Simulation summary

| compound | symmetry | system | expt. | functional | remark | result |
|---|---|---|---|---|---|---|
| ScAlTiO$_{5}$ | Pnma, No. 62 | - | - | DFT-HSE06 | - | theoretical direct gap E$_{g}$^dir 4.85 eV; density 3.68 g/cm^3; energy above the convex hull of competing phases 39 meV per atom |
| Ti$_{2}$Sn$_{2}$N | P6$_{3}$/mmc, No. 194 | - | - | DFT-r2SCAN | - | magnetization M 0.00 μ_B/atom |
| CdZnTe2 | R3m | - | - | HSE06+D3 | - | magnetization M 0.00 μ_B/atom |
| CaPbS$_{2}$ | Fd-3m, No. 227 | - | - | r2SCAN+rVV10 | - | density 5.23 g/cm^3; energy above the convex hull of competing phases 24 meV per atom; cohesive energy of the solid 4.42 eV per atom |
| nickel nitrate | P-1, No. 2 | - | - | r2SCAN+U+rVV10 | - | shear modulus of elasticity 11 GPa; Young's modulus of elasticity 30 GPa |
| ordered Cs$_{0.5}$Li$_{0.5}$Sn | P6$_{3}$/mmc, No. 194 | - | - | r2SCAN+rVV10 | - | ΔH$_{f}$ -0.38 eV per atom |
| GaO(NH$_{2}$) | Pmm2, No. 25 | - | - | DFT-HSE06 | - | theoretical direct gap E$_{g}$^dir 4.28 eV |
| Zr36CoAu17C18 | Amm2 | - | - | DFT-r2SCAN | - | magnetization M 0.00 μ_B/atom |
| Zr$_{3}$Ge$_{2}$C$_{2}$ | R-3m, No. 166 | - | - | DFT-r2SCAN | - | density 6.53 g/cm^3; energy above the convex hull of competing phases 163 meV per atom; cohesive energy of the solid 6.40 eV per atom; N(E$_{F}$) 0.29 per eV per atom |
| Fe3GaTe2 | P63/mmc | - | - | DFT-r2SCAN | - | ΔH$_{f}$ -0.10 eV per atom |
| InGaTeO$_{6}$ | P321, No. 150 | - | - | DFT-r2SCAN | - | bulk modulus K 191 GPa |
| copper(II) chromate(112) surface | Cmcm, No. 63 | - | - | r2SCAN+U | - | surface energy γ 0.41 J m⁻² |
| V$_{3}$Rh$_{2}$B$_{4}$(010) surface | Immm, No. 71 | - | - | DFT-r2SCAN | - | surface energy γ 2.25 J m⁻² |
| Lu$_{6}$Os$_{6}$Ga$_{16}$Si | R3m, No. 160 | - | - | DFT-r2SCAN | - | shear modulus of elasticity 71 GPa; Young's modulus of elasticity 176 GPa |
| Y$_{8}$ThC$_{2}$N$_{4}$F$_{6}$ | Cm, No. 8 | - | - | DFT-r2SCAN | - | magnetization M 0.00 μ_B/atom |
| CaFe15ScGe7O32 | P1 | - | - | r2SCAN+U | - | average volume per atom 11.0 Å³ per atom |
| Ti$_{2}$B$_{16}$ON$_{16}$(BO$_{3}$)$_{2}$ | P-3, No. 147 | - | - | DFT-r2SCAN | - | average volume per atom 10.9 Å³ per atom |
| angelellite (Fe$_{4}$O$_{3}$(AsO$_{4}$)$_{2}$) | - | - | density 4.867 g/cm³ (angelellite) | DFT-r2SCAN | - | density 4.81 g/cm^3; energy above the convex hull of competing phases 0 meV per atom; cohesive energy of the solid 4.80 eV per atom |
| CsLiMg6(BF4)14 | P-3 | - | - | DFT-r2SCAN | - | shear modulus of elasticity 5 GPa; Young's modulus of elasticity 10 GPa |
| TlO(OH) | R3m, No. 160 | (11-20) surface plane | - | r2SCAN+rVV10 | - | surface energy γ 0.90 J m⁻² |
| TaMo2Te5I | Pmmn | (031) surface | - | DFT-r2SCAN | perhaps lowered by a distortion | surface energy γ 0.08 J m⁻² |
| calcium pyroantimonate | Fd-3m, No. 227 | - | - | DFT-r2SCAN | - | density 5.23 g/cm^3; energy above the convex hull of competing phases 27 meV per atom; cohesive energy of the solid 4.98 eV per atom |
| Zn$_{20}$BeS$_{20}$ | P1, No. 1 | - | - | DFT-r2SCAN | - | shear modulus of elasticity 33 GPa; Young's modulus of elasticity 86 GPa |
| W$_{2}$Mo$_{2}$C$_{3}$(0001) surface | P6$_{3}$/mmc, No. 194 | - | - | DFT-r2SCAN | - | work function Φ 4.62 eV |